DFT results

At the PBE level, tetragonal ZnHgSiTe4 in I-4, #82 shows an electron effective mass of 0.13 mₑ.
At the MACE-MPA-0 (machine-learned potential) level, orthorhombic LiCuSi2 (lithium copper silicide) in Cmcm, #63 shows a G_H of 25.17 GPa and a Hill-averaged Young's modulus of 67.25 GPa.
At the SevenNet-l3i5 (machine-learned potential) level, tetragonal IrCoSi4 (iridium cobalt silicide) in P4/mmm, #123 (remark: doubtful: it relaxed to a cell whose proportions differ from the given one's by over 8%) shows a volume of 14 Å³/atom.
At the PBE+D3(BJ) level, tetragonal CaSnF4 (calcium tin fluoride) in P4/nmm, #129 (with the lattice vectors of CaGeF4) shows a ⟨d_NN⟩ of 2.214 angstrom and an average distance from the Sn site to its 5 nearest neighbors of 2.186 angstrom.
At the LDA level, monoclinic Sc2TaNbO8 (scandium tantalum niobium oxide) in P2, #3 (+6.75% shear deformation between [010] and [100]) (remark: doubtful) shows an orientationally averaged effective hole mass (harmonic average) of 3.299 mₑ.
At the PET-OMat-S (machine-learned potential) level, monoclinic ordered RuGe0.5Si0.5 in P2_1, #4 (+0.5% (001) biaxial strain) shows an E(ε) − E(0) of 0.463 meV/atom and an average of the two in-plane principal stresses (tension taken as positive) of 1.040 GPa.
According to PBEsol+D3, monoclinic ordered Sn0.5Si0.5Se2 in C2, #5 (-4.5% (010) biaxial strain) has a calculated band gap of 0.8 eV.
At the PBEsol level, cubic Ba2SnTiO6 (barium tin titanium oxide) in Fm-3m, #225 (+1% strain applied along the [001] axis) shows a D_calc of 6.640 g cm⁻³, a ⟨d_NN⟩ of 2.165 angstrom, a d_min(Sn–first shell) of 2.077 angstrom, a maximum first-shell Sn–neighbour separation r_max of 2.101 angstrom and an average strain perpendicular to the loading direction of -0.249 %.
According to PBE, Na2PtI6 in Fm-3m (remark: doubtful: the gap is so narrow that the bands may be inverted) has an electron effective mass of 0.30 mₑ.
At the PBE level, orthorhombic K6SbPTe8 in Amm2, #38 shows a calculated band gap of 0.3 eV.
According to PET-MAD-S 1.6+D3(BJ) (machine-learned potential), orthorhombic TaIrS4 (tantalum iridium sulfide) in Pmn2_1, #31 (+0.8% (001) biaxial strain) has a volume of 20 Å³/atom.
At the GW (G0W0 from PBE) level, cubic TlO4Cl in F-43m, #216 shows a calculated band gap of 7.0 eV.